Computed values

Al2GaInO6 (C2/c), (001)-oriented surface, film thickness 10.4 Å / PBEsol / ionization potential 6.98 eV
VK3O8 (I-42m) / DD-PBE0 (remark: doubtful) / calculated largest gap near E_F 5.078 eV